We ran r2SCAN+rVV10 on C30H28N4 (P-1) and found that its mean Bader charge (C) is 0.13 e, its mean Bader charge (H) is 0.04 e and its mean Bader charge (N) is -1.27 e. We ran r2SCAN+rVV10 on NaAg2TaS4 (I-42m) and found that its mean Bader charge (Na) is 0.87 e, its mean Bader charge (Ag) is 0.46 e, its mean Bader charge (Ta) is 2.09 e and its mean Bader charge (S) is -0.97 e.